Calculated properties

clean (-111) face of HfO2 in the monoclinic phase, C atom (bonded to 3 H and C) of intact adsorbed Pt(MeCp)Me3, coverage 0.76 per nm²; HSE06 ΔSCF on r2SCAN+rVV10 geometries (remark: not checked against measurements); core-level C 1s binding-energy shift (relative to C bonded to 3 H and C in gaseous Pt(MeCp)Me3): -0.46 eV
adsorbed Ag2 cluster on an α-cristobalite SiO2(101) slab with areal densities of 2.4 nm⁻² for OSi(CH3)3 and 2.4 nm⁻² for OH, lowest form found, unreacted with the surface; DFT-PBEsol (remark: the same calculation in r2SCAN+rVV10 missed its lab check; an atom lies within the surface; may include a change of the surface itself; the flat form isn't level); average adatom–adatom binding energy per atom of the cluster, isolated-adatom reference (positive = attractive): 1.08 eV; energy to remove one atom from the cluster as an isolated adatom: 2.15 eV